DFT results

HSE06 on r²SCAN geometries predicts that a Zn atom (bonded to 3 O and 1 H; to 4 O without the defect; 1.78 Å from the defect) at an O vacancy holding one H (charge +1; as H on metal; the missing O was bonded to 1 Ga and 3 Zn; nearest metals Ga at 1.9 Å, Zn at 2.1 Å, Zn at 2.7 Å, Zn at 3.3 Å and Zn at 3.4 Å) in amorphous InGaZnO4 of low density (5.53 g/cm³) (remark: such values missed their lab check; a learned potential made the glass) has a quadrupole coupling C_Q of ⁶⁷Zn of 29.0 MHz. r²SCAN predicts that a Zn atom (bonded to 4 O at 1.95 to 2.02 Å) (the higher in coupling of 2 such) in amorphous In-Zn oxide (In:Zn = 1:3) (defect-free, quenched sample 2) (remark: such values missed their lab check; a learned potential made the glass) has a quadrupole coupling C_Q of ⁶⁷Zn of -11.7 MHz and a field-gradient asymmetry η of 0.73.